{"compound": "O vacancy near the Al2O3/Ga-terminated GaAs(001) interface", "system": "0.1 Å into the amorphous Al2O3 from interface 2, the lower cation-terminated (001) face of GaAs against Al2O3, at a site bonded to 1 Al + 2 Ga", "method": "HSE06", "remark": "one site in one model; one charge is only metastable; this method missed its lab check", "transition level above valence band of GaAs (+1/0) [eV]": -0.25, "transition level below conduction band of GaAs (+1/0) [eV]": 1.49, "transition level above valence band of amorphous Al2O3 (+1/0) [eV]": 2.52, "transition level below conduction band of amorphous Al2O3 (+1/0) [eV]": 2.92}
{"compound": "Ga_As centre near the interface of HfO2-capped GaAs(110)", "system": "1.1 Å into the GaAs from interface 1, the upper (110) face of GaAs against HfO2, at a site bonded to 3 Ga + 1 Hf", "method": "HSE06", "remark": "one site in one model; not converged with the cell's size; this method missed its lab check", "transition level above valence band of GaAs (0/-1) [eV]": 0.99, "transition level below conduction band of GaAs (0/-1) [eV]": 0.26, "transition level above valence band of amorphous HfO2 (0/-1) [eV]": 4.47, "transition level below conduction band of amorphous HfO2 (0/-1) [eV]": 1.09, "transition level above valence band of GaAs (-1/-2) [eV]": 1.04, "transition level below conduction band of GaAs (-1/-2) [eV]": 0.21}
{"compound": "H interstitial near where pseudomorphic In0.5Ga0.5P meets the (001) face of GaAs", "system": "4.2 Å into the GaAs from interface 1, bonded to 1 As + 1 Ga at charge +1, bonded to 1 Ga at charge -1", "method": "HISS", "remark": "one site in one model; a metastable level in HSE06; its depth differs with its charge; the same calculation in HSE06 missed its lab check", "transition level above valence band of GaAs (0/-1) [eV]": 0.65}